Calculated properties

the reaction SiN(C(CH3)(NCH3))(CH3)* → Me-amd* + Si* on Co/Si-terminated CoSi(100) (Me-amd: N,N'-dimethylacetamidinate) was studied in r2SCAN+rVV10//rev-vdW-DF2 (remark: the same calculation in rev-vdW-DF2 missed its lab check; no saddle, as the path falls straight to the products; the slab's lower magnetic state isn't used), where its energy of the proposed path's top above the adsorbed reactant equals 0.08 eV.